We ran r²SCAN on Rb2PbCl4 [C2/m, #12] (remark: doubtful) and found that its electron band mass is 0.81 m_e.
We ran HSE on zinc-blende beryllium selenide [F-43m, #216] ((111)-plane biaxial strain: -3%) and found that its electron band mass is 0.33 m_e.
We ran r²SCAN on KNaTl2Cl8 [I-4, #82] (-3% [100] uniaxial strain, lateral dimensions fixed) and found that its electron band mass is 0.57 m_e.
We ran PBEsol+D3(BJ) on C8H6S2 [P21/c] (+1.5% uniaxial strain along [001], other dimensions held) and found that its electron band mass is 3.02 m_e.